Calculated properties

Calculations on the 197Au Mössbauer spectrum of HfZrAgAu [P4mm, tetragonal] with DFT-r2SCAN yield a quadrupole splitting ΔEQ of Au of -2.02 mm/s, an Au-site Vzz of -19.0 ×10²¹ V/m² and an Au-site field-gradient asymmetry parameter of 0.00.
Calculations on BiMgF₆ [R3̄, rhombohedral] with DFT-r2SCAN yield a Bi 6s orbital occupancy per atom of 1.5, a bismuth 6s band centre (filled states only, valence band top at zero) of -7.84 eV, a Bi 6p orbital occupancy per atom of 0.9, a bismuth 6p band centre (filled states only, valence band top at zero) of -4.93 eV, a F 2p orbital occupancy per atom of 5.7 and a fluorine 2p band centre (filled states only, valence band top at zero) of -3.25 eV.
With GW (G0W0@r²SCAN), we obtain for Cu₂GaAlS₄ [I4̄, tetragonal] a computed direct band gap of 2.69 eV, a computed electronic band gap Eg with SOC included of 2.69 eV and a computed SOC-corrected minimum direct gap of 2.69 eV.
Calculations on MgMn2Au4Al [P4/mmm] with r²SCAN + SOC yield a μ_orb of Al (spins ∥ c) of 0.000 μ_B and an orbital moment per Al atom (M ∥ a) of -0.004 μ_B.
Calculations on a Sn-site vacancy (VSn) in tetragonal rutile SnO₂ with r²SCAN with HSE06 band edges yield a (+3/+4) charge transition level above the VBM of 0.40 eV and a (+3/+4) charge transition level below the CBM of 2.44 eV.
With r²SCAN with HSE06 band edges, we obtain for the Ge self-interstitial (Geᵢ) in ordered Sn₀.₇₅Ge₀.₂₅O₂ [Immm, orthorhombic] (at the chemical potential limit most favorable to the defect) (remark: further charges may be stable) a formation energy ΔEf with the Fermi level at the center of the bandgap of -0.74 eV.
Calculations on Mn on Cu's site in AgCuCdSiTe4 [I-4] (in the growth that favours it most) with r²SCAN+rVV10 with HSE06 band edges (remark: further charges may be stable) yield a formation energy at the VBM for charge state +1 of 0.12 eV.
Calculations on FeNbF6 [P-1] with r²SCAN+U yield an RMS atomic displacement (Fe, a axis, 298 K) of 0.114 Å, a square root of the b-axis mean-square displacement of Fe at 298 K of 0.112 Å, a root-mean-square displacement of iron along the c axis at 298 K of 0.105 Å, an RMS atomic displacement (Nb, a axis, 298 K) of 0.106 Å, a square root of the b-axis mean-square displacement of Nb at 298 K of 0.104 Å and a root-mean-square displacement of niobium along the c axis at 298 K of 0.094 Å.
Calculations on Pd3Pt2 [I4/mmm] with r²SCAN + SOC yield a MAE/V of 1.01 MJ/m³, a magnetic anisotropy energy (MAE) of 0.095 meV per magnetic atom, a magnetic anisotropy field HK of 11 T, a magnetic hardness parameter of 4.83 and a BH_max limit of 11 kJ/m³.
With DFT-r2SCAN, we obtain for amorphous Ni59Ti41 (remark: a learned potential made the glass; the density missed its lab check) a mean coordination by solid-angle shells of 12.280 and a mean bond length by solid-angle shells of 2.637 Å.
Calculations on the 197Au Mössbauer spectrum of Y₂Pd₃AuAl₄ [P4̄m2, tetragonal] with DFT-r2SCAN yield a quadrupole splitting ΔEQ of Au of -0.23 mm/s, an Au-site Vzz of -2.16 ×10²¹ V/m² and an Au-site field-gradient asymmetry parameter of 0.00.
Calculations on the a-NbYO₄/4H-SiC interface with DFT-r2SCAN (remark: a learned potential made the glass) yield a dielectric layer mass density of 4.746 g/cm3 and an ion-clamped dielectric constant of the insulator of 4.052.
Calculations on ordered BeTe₀.₇₅Se₀.₂₅ [P4̄m2, tetragonal] with r²SCAN + SOC yield an a-axis Seebeck coefficient αa (undoped, T = 900 K) of -227 μV/K and an intrinsic Seebeck coefficient along the c axis at 900 K of 151 μV/K.
With r²SCAN+rVV10, we obtain for the 197Au Mössbauer spectrum of Cs₅AuBi₂ [R3̄m, rhombohedral] a quadrupole splitting ΔEQ of Au of -4.65 mm/s, an Au-site Vzz of -43.8 ×10²¹ V/m² and an Au-site field-gradient asymmetry parameter of 0.00.
With r²SCAN + SOC, we obtain for electrons in Na₈CeSi₆O₁₈ [R3̄m, rhombohedral] (remark: The undoped crystal's own electrons and holes change the coefficient by 10 μV/K or more up to 10¹⁸ per cm³ at 900 K, and the second set's often at heavier doping and lower temperature too. Those values hang on the gap, and on giving electrons and holes the same relaxation time. r2SCAN usually makes a gap too narrow. HSE06 gives these bands a gap of 3.84 eV; The electrons are so heavy that they may hop rather than move in bands, which the calculation assumes) a thermoelectric power at 900 K and a carrier density of 1e+18 cm⁻³ of -715 μV/K.
Calculations on Zr₄CS [C2/m, monoclinic] with DFT-r2SCAN yield an electronic density of states at the Fermi level N(EF) of 0.41 per eV per atom and an unrenormalised electronic heat capacity coefficient of 5.76 mJ/(mol K²).
With DFT-r2SCAN, we obtain for Y₄C₂O [Imma, orthorhombic] an electronic density of states at the Fermi level N(EF) of 0.24 per eV per atom and an unrenormalised electronic heat capacity coefficient of 3.99 mJ/(mol K²).
With r²SCAN+rVV10, we obtain for AgAuI6 [P-1] an Au-site Vzz of 8.14 ×10²¹ V/m², an Au-site field-gradient asymmetry parameter of 0.42, an absolute value of eQV_zz/h at the gold nucleus of 108 MHz and a highest-frequency Au NQR line of 55.4 MHz.
Calculations on a neutral Cd-site vacancy (VCd) in Ag₂CdSiTe₄ [I4̄2m, tetragonal] (under cadmium-rich conditions) with r²SCAN+rVV10 (remark: ends as Ag on Cd's site, 4.5 Å from a vacancy of Ag) yield a formation energy E_f of 1.28 eV.
With r²SCAN+rVV10 with HSE06 band edges, we obtain for a Te antisite on the As site (TeAs) in monoclinic As₂Te₃ (most favourable growth environment for this defect, position 4i, (x, y, z) = (0.12, 0, 0.44)) (remark: further charges may be stable) a formation energy at the VBM for charge state +1 of 0.06 eV.
Calculations on I41md NbAs(001) on P-62m Pt2Ge(10-11) with r²SCAN+rVV10 (remark: the work of separation and contact potential missed their lab checks) yield a work of separation per unit area of 2.44 J/m^2 and a ΔΦ (film relative to the substrate) of -0.68 eV.
Calculations on tetragonal YOF [P4/nmm, tetragonal] with r²SCAN with HSE06 band edges yield a p-type pinning level above the valence band edge of 1.81 eV and a depth of the n-type pinning level below EC of 1.35 eV.
Calculations on InCrTe₂ [P3̄m1, trigonal] with r²SCAN + SOC yield a MAE/V of 0.94 MJ/m³ and a magnetic anisotropy energy (MAE) of 0.64 meV per magnetic atom.
With DFT-r2SCAN, we obtain for AcMn₂O₆ [P3̄1m, trigonal] a bandwidth of the spin-wave dispersion of 137 meV, a magnon stiffness constant D of 224 meV Å² and a micromagnetic exchange constant of 3.9 pJ/m.
Calculations on a Ca-site vacancy (VCa) in Ca₆GaN₅ [P6₃/mcm, hexagonal] (at the chemical potential limit most favorable to the defect) with r²SCAN with HSE06 band edges yield a formation energy at the VBM for charge state 0 of 3.71 eV.
With DFT-r2SCAN, we obtain for Ti₂MnPtC [P4/mmm, tetragonal] an antiferromagnetic transition temperature of 470 K and a θCW of 299 K.
With DFT-HSE06, we obtain for Ra₂DyCu₂CoO₇ [Pmmm, orthorhombic] (remark: 4f levels left out) a computed direct band gap of 1.69 eV.
With DFT-r2SCAN, we obtain for MgHfAu₄ [C2/m, monoclinic] a Hf-site field-gradient asymmetry parameter of 0.79.
With DFT-r2SCAN, we obtain for the 193Ir Mössbauer spectrum of Ni2IrPd [P4/mmm] a quadrupole splitting ΔEQ of Ir of 1.10 mm/s, an Ir-site Vzz of 7.12 ×10²¹ V/m² and an Ir-site field-gradient asymmetry parameter of 0.00.
Calculations on Ag2FeF6 [P42/mnm] with DFT-r2SCAN yield a magnon stiffness constant D of 226 meV Å² and a micromagnetic exchange constant of 2.9 pJ/m.
With r²SCAN + SOC, we obtain for Na₄Rh₃VS₈ [R3̄m, rhombohedral] a μ_orb of Rh (spins ∥ [0.14 0.27 1]) of 0.002 μ_B and a μ_orb of V (spins ∥ [0.14 0.27 1]) of -0.021 μ_B.
Calculations on LiSr3IrO6 [C2/c] with r²SCAN shifted to the HSE06 gap yield a direct contribution to the absorption coefficient at 589 nm of 11 per μm.